DFT results

At the PBEsol level, a neutral Va<sub>P</sub> center (next to 4 In) in orthorhombic In<sub>7</sub>AlP<sub>4</sub>As<sub>4</sub> (space group Cmm2, #35) (32-atom cell) shows a calculated ε(lowest unoccupied) − ε(highest occupied) of 0.000 eV.

At the DD-RSH-CAM level, a Cl<sub>S</sub> center (site 2 of 3) in hexagonal Y<sub>3</sub>CuGeS<sub>7</sub> (space group P6<sub>3</sub>, #173) (1 in 28) shows a calculated ε(lowest unoccupied) − ε(highest occupied) of 1.333 eV, a M<sub>tot</sub> per cell of 1 Bohr magnetons and a largest single-site spin moment (m<sub>max</sub>) of 0.233 Bohr magnetons.

According to HSE06, triclinic In<sub>4</sub>Ga<sub>2</sub>B<sub>2</sub>As<sub>7</sub>N (space group P1, #1) (close pair) has a calculated ε(lowest unoccupied) − ε(highest occupied) of 0.047 eV.

At the RS-DDH level, a P<sub>Te</sub> center in tetragonal SrAgTeF (space group P4/nmm, #129) (1 in 8) shows a calculated ε(lowest unoccupied) − ε(highest occupied) of 0.000 eV and a largest single-site spin moment (m<sub>max</sub>) of 0.295 Bohr magnetons.

According to r2SCAN, a Pt<sub>Cd</sub> center in wurtz-stannite Ag<sub>2</sub>CdSiS<sub>4</sub> (1 in 4) has a calculated ε(lowest unoccupied) − ε(highest occupied) of 0.454 eV.

At the PBEsol level, a neutral Va<sub>O</sub> center (site 1 of 3) in orthorhombic Cs<sub>3</sub>ReO<sub>5</sub> (space group Cmcm, #63) (36-atom cell) shows a calculated ε(lowest unoccupied) − ε(highest occupied) of 1.192 eV.

At the r2SCAN level, a Pb<sub>Ti</sub> center in D019 trititanium aluminide (5.56% Pb) shows a calculated ε(lowest unoccupied) − ε(highest occupied) of 0.000 eV.

At the PBEsol level, rhombohedral Mg<sub>7</sub>CoGe<sub>6</sub>O<sub>21</sub> (space group R-3, #148) (middle pair) shows a calculated ε(lowest unoccupied) − ε(highest occupied) of 0.043 eV.

According to r2SCAN, a Si<sub>Ga</sub> center (site 3 of 3) in triclinic ordered In<sub>0.625</sub>Ga<sub>0.375</sub>Sb (space group P1, #1) (1 in 6) has a calculated ε(lowest unoccupied) − ε(highest occupied) of 0.000 eV.

At the r2SCAN level, a Si<sub>As</sub> center (next to 2 Ga and 2 In) in orthorhombic In<sub>3</sub>GaAs<sub>3</sub>Sb (space group Pmm2, #25) (1 in 12) shows a calculated ε(lowest unoccupied) − ε(highest occupied) of 0.000 eV.

According to HSE06, rhombohedral CrNiF<sub>6</sub> (space group R-3, #148) has a calculated ε(lowest unoccupied) − ε(highest occupied) of 2.697 eV and a largest single-site spin moment (m<sub>max</sub>) of 1.817 Bohr magnetons.

According to PBEsol, a Ga<sub>Si</sub> center (site 6 of 9) in monoclinic ordered Ge<sub>2.5</sub>Si<sub>4.5</sub>C (space group Cm, #8) (1 in 27) has a calculated ε(lowest unoccupied) − ε(highest occupied) of 0.000 eV.

At the GAM level, BaPdNiO4 (space group Imma) (remark: doubtful: it relaxed to a cell whose proportions differ from the given one's by over 8%) shows a calculated ε(lowest unoccupied) − ε(highest occupied) of 0.135 eV.

According to r²SCAN+SOC, a Sn<sub>Ti</sub> center in cubic ZrTi<sub>2</sub>H<sub>4</sub> (space group Fd-3m, #227) (1 in 16) has a calculated ε(lowest unoccupied) − ε(highest occupied) of 0.000 eV.

At the PBEsol level, Au substituting for Cu in stannite Cu2HgSnSe4 (space group I-42m) (1 in 8) shows a calculated ε(lowest unoccupied) − ε(highest occupied) of 0.000 eV.

According to PBE0-1/3, a neutral In<sub>i</sub> center in hexagonal Mo<sub>3</sub>InS<sub>3</sub> (space group P6<sub>3</sub>/m, #176) (28-atom cell) (remark: doubtful) has a calculated ε(lowest unoccupied) − ε(highest occupied) of 0.000 eV, a M<sub>tot</sub> per cell of 0.000 Bohr magnetons and a largest single-site spin moment (m<sub>max</sub>) of 0.151 Bohr magnetons.